Calculated properties

* wz-GaN with a cation-site Gd concentration of 33.3%, (0001) film, in-plane biaxial strain 0%, a single quasi-random Ga$_{32}$Gd$_{16}$N$_{48}$ configuration: r2SCAN+rVV10 (remark: not checked against measurements) v$_{L}$ along c at constant D 5.90 km s⁻¹
* wz-AlN with a cation-site Dy concentration of 8.33%, unstressed, disorder represented by a single Al$_{44}$Dy$_{4}$N$_{48}$ quasirandom cell: r2SCAN+rVV10 v$_{L}$ along c at constant D 9.55 km s⁻¹
* wz-ZnO with a cation-site Mg concentration of 33.3%, unstressed, disorder represented by a single Zn$_{32}$Mg$_{16}$O$_{48}$ quasirandom cell: DFT (LDA) (remark: not checked against measurements) v$_{L}$ along c at constant D 6.89 km s⁻¹
* wurtzite GaN doped with Sc (33.3% of all cation sites), with the dopants restricted to alternating c-planes, fully relaxed Ga$_{32}$Sc$_{16}$N$_{48}$ supercell: DFT (LDA) (remark: not checked against measurements) v$_{L}$ along c at constant D 7.28 km s⁻¹
* wz-Ga$_{0.75}$Sc$_{0.25}$N with a cation-site La concentration of 16.7%, unstressed, disorder represented by a single Ga$_{28}$Sc$_{12}$La$_{8}$N$_{48}$ quasirandom cell: DFT (LDA) (remark: not checked against measurements) v$_{L}$ along c at constant D 6.30 km s⁻¹
* Ca and Zr co-doped wurtzite Al$_{0.75}$Sc$_{0.25}$N (2.08% and 2.08% of cation sites, respectively), unstressed, disorder represented by a single Al$_{34}$Sc$_{12}$ZrCaN$_{48}$ quasirandom cell: DFT-r2SCAN v$_{L}$ along c at constant D 9.16 km s⁻¹
* Ca and Ta co-doped wurtzite AlN (25% and 12.5% of cation sites, respectively), unstressed, disorder represented by a single Al$_{30}$Ca$_{12}$Ta$_{6}$N$_{48}$ quasirandom cell: DFT-HSE06 v$_{L}$ along c at constant D 6.07 km s⁻¹
* wz-GaN with a cation-site Sc concentration of 41.7%, (0001) film, in-plane biaxial strain +2%, a single quasi-random Ga$_{28}$Sc$_{20}$N$_{48}$ configuration: DFT-PBEsol (remark: not checked against measurements) v$_{L}$ along c at constant D 6.41 km s⁻¹
* wz-GaN with a cation-site In concentration of 16.7%, (0001) film, in-plane biaxial strain -3%, a single quasi-random Ga$_{40}$In$_{8}$N$_{48}$ configuration: DFT-PBEsol (remark: not checked against measurements) v$_{L}$ along c at constant D 7.86 km s⁻¹
* Zn and Ta co-doped wurtzite GaN (4.17% and 2.08% of cation sites, respectively), unstressed, disorder represented by a single Ga$_{45}$Zn$_{2}$TaN$_{48}$ quasirandom cell: DFT-PBEsol (remark: not checked against measurements) v$_{L}$ along c at constant D 7.71 km s⁻¹
* wz-ZnO with a cation-site Cd concentration of 25%, (0001) film, in-plane biaxial strain +2%, a single quasi-random Zn$_{36}$Cd$_{12}$O$_{48}$ configuration: DFT (LDA) (remark: not checked against measurements; the gap is narrow, which makes responses unsure) v$_{L}$ along c at constant D 5.52 km s⁻¹
* wurtzite GaN with B on 25% of the cation sites, stress-free, one quasi-random Ga36B12N48 cell: r2SCAN+rVV10 (remark: not checked against measurements) v$_{L}$ along c at constant D 8.46 km s⁻¹
* wurtzite-type Al$_{0.67}$Sc$_{0.33}$N containing 4.17 at.% substitutional arsenic on an anion basis, unstressed, disorder represented by a single Al$_{32}$Sc$_{16}$N$_{46}$As$_{2}$ quasirandom cell: DFT (LDA) v$_{L}$ along c at constant D 8.68 km s⁻¹
* wurtzite Al0.75Sc0.25N with Mg on 12.5% of the cation sites and compensating vacancies on 4.17% of the N sites, stress-free, one quasi-random Al30Sc12Mg6N46 cell: DFT-r2SCAN v$_{L}$ along c at constant D 8.62 km s⁻¹
* w-Al$_{0.75}$Sc$_{0.25}$N with Zn at 18.8% of the metal sites and charge-balancing vacancies at 6.25% of the N sites, unstressed, disorder represented by a single Al$_{27}$Sc$_{12}$Zn$_{9}$N$_{45}$ quasirandom cell: DFT-HSE06 v$_{L}$ along c at constant D 7.88 km s⁻¹
* wurtzite AlN with Mg on 12.5% of the cation sites and Hf on 12.5% of the cation sites, with the dopants confined to every second basal plane, stress-free, Al36Mg6Hf6N48 cell: DFT-PBEsol v$_{L}$ along c at constant D 8.23 km s⁻¹
* wz-Al$_{0.75}$Sc$_{0.25}$N with a cation-site B concentration of 8.33%, (0001) film, in-plane biaxial strain -1%, a single quasi-random Al$_{32}$Sc$_{12}$B$_{4}$N$_{48}$ configuration: DFT (LDA) (remark: not checked against measurements) v$_{L}$ along c at constant D 9.27 km s⁻¹
* wurtzite-type AlN, film orientation (0001), biaxial strain ε = +3%: DFT-r2SCAN (remark: not checked against measurements) v$_{L}$ along c at constant D 10.47 km s⁻¹
* wurtzite AlN with La on 16.7% of the cation sites, (0001) film at +2% biaxial strain, one quasi-random Al40La8N48 cell: DFT (LDA) (remark: not checked against measurements) v$_{L}$ along c at constant D 8.35 km s⁻¹
* wz-Al$_{0.67}$Sc$_{0.33}$N with a cation-site La concentration of 16.7%, (0001) film, in-plane biaxial strain +3%, a single quasi-random Al$_{24}$Sc$_{16}$La$_{8}$N$_{48}$ configuration: DFT-r2SCAN (remark: not checked against measurements) v$_{L}$ along c at constant D 7.18 km s⁻¹
* Zn and Sn co-doped wurtzite AlN (12.5% and 12.5% of cation sites, respectively), unstressed, disorder represented by a single Al$_{36}$Zn$_{6}$Sn$_{6}$N$_{48}$ quasirandom cell: DFT-r2SCAN v$_{L}$ along c at constant D 9.22 km s⁻¹
* wz-GaN with a cation-site Gd concentration of 8.33%, unstressed, disorder represented by a single Ga$_{44}$Gd$_{4}$N$_{48}$ quasirandom cell: r2SCAN+rVV10 (remark: not checked against measurements) v$_{L}$ along c at constant D 7.36 km s⁻¹
* wz-Al$_{0.67}$Sc$_{0.33}$N with a cation-site B concentration of 4.17%, unstressed, disorder represented by a single Al$_{30}$Sc$_{16}$B$_{2}$N$_{48}$ quasirandom cell: DFT-HSE06 v$_{L}$ along c at constant D 8.87 km s⁻¹
* wurtzite AlN doped with Sc (25% of all cation sites), with the dopants restricted to alternating c-planes, fully relaxed Al$_{36}$Sc$_{12}$N$_{48}$ supercell: r2SCAN+rVV10 v$_{L}$ along c at constant D 9.57 km s⁻¹
* Ca and Hf co-doped wurtzite Al$_{0.75}$Sc$_{0.25}$N (2.08% and 2.08% of cation sites, respectively), unstressed, disorder represented by a single Al$_{34}$Sc$_{12}$HfCaN$_{48}$ quasirandom cell: DFT (LDA) v$_{L}$ along c at constant D 8.72 km s⁻¹
* wurtzite Al0.67Sc0.33N with Ga on 16.7% of the cation sites, (0001) film at -1% biaxial strain, one quasi-random Al24Sc16Ga8N48 cell: DFT-r2SCAN (remark: not checked against measurements) v$_{L}$ along c at constant D 8.49 km s⁻¹
* B and Lu co-doped wurtzite AlN (8.33% and 8.33% of cation sites, respectively), unstressed, disorder represented by a single Al$_{40}$B$_{4}$Lu$_{4}$N$_{48}$ quasirandom cell: DFT-HSE06 v$_{L}$ along c at constant D 9.41 km s⁻¹
* wurtzite ZnO with La on 4.17% of the cation sites and compensating vacancies on 2.08% of the cation sites, stress-free, one quasi-random Zn45La2O48 cell: DFT-r2SCAN (remark: not checked against measurements) v$_{L}$ along c at constant D 6.09 km s⁻¹
* wurtzite ZnO with Al on 12.5% of the cation sites and compensating vacancies on 6.25% of the cation sites, stress-free, one quasi-random Zn39Al6O48 cell: DFT-r2SCAN (remark: not checked against measurements) v$_{L}$ along c at constant D 6.30 km s⁻¹
* wz-Ga$_{0.75}$Sc$_{0.25}$N with a cation-site In concentration of 12.5%, unstressed, disorder represented by a single Ga$_{30}$Sc$_{12}$In$_{6}$N$_{48}$ quasirandom cell: DFT-r2SCAN (remark: not checked against measurements) v$_{L}$ along c at constant D 7.02 km s⁻¹
* Ca and Ge co-doped wurtzite AlN (25% and 25% of cation sites, respectively), unstressed, disorder represented by a single Al$_{24}$Ca$_{12}$Ge$_{12}$N$_{48}$ quasirandom cell: DFT (LDA) v$_{L}$ along c at constant D 8.24 km s⁻¹
* wurtzite Al$_{0.67}$Sc$_{0.33}$N with substitutional Mg (2.08% of cations) and substitutional O (2.08% of anions), unstressed, disorder represented by a single Al$_{31}$Sc$_{16}$MgN$_{47}$O quasirandom cell: r2SCAN+rVV10 v$_{L}$ along c at constant D 8.75 km s⁻¹